Computed values

Formula, Symmetry, Theory, Result
MgPd2In2, P4/mbm, DFT-r2SCAN, cell volume per atom 19 Å^3/atom
Y12Co6In, Im-3, DFT-r2SCAN, μ0M 0.028 T; spin polarization at EF -41 %
K2BaGeO4, I-4, r2SCAN shifted to the HSE06 gap, ordinary refractive index at 589 nm 1.69; index of refraction along c at a wavelength of 589 nm 1.68
Ni2PtZn, P4/mmm, DFT-r2SCAN, magnetic moment on the nickel atom 0.69 Bohr magnetons; magnetic moment on the platinum atom 0.16 Bohr magnetons
K2MoI2Cl4, C2/m, r2SCAN+U+rVV10, me* (DOS) 3.8 m_e; effective conduction band density of states (300 K) 1.9e+20 cm^-3; energy separation to the next conduction band of the same spin 1.13 eV; valence-band hole effective mass 3.2 m_e; mdh* 3.1 m_e; valence band effective density of states Nv at 300 K 1.4e+20 cm^-3
AlOF (aluminum oxyfluoride), Pnma, DFT-r2SCAN, elastic tensor component C44 34.3 GPa; elastic tensor component C55 77.5 GPa; elastic tensor component C66 82.3 GPa
NbP3O9, Cc, r2SCAN shifted to the HSE06 gap, n(0) 1.65; clamped-ion dielectric permittivity ε(∞) 2.74; index of refraction n for 589 nm light 1.86; birefringence Δn at long wavelengths 0.046; birefringence Δn at 589 nm 0.265; energy at which direct absorption first reaches 1 per micrometre 2.13 eV
Ca4CrN4, P-1, DFT-HSE06, computed minimum direct energy gap 1.69 eV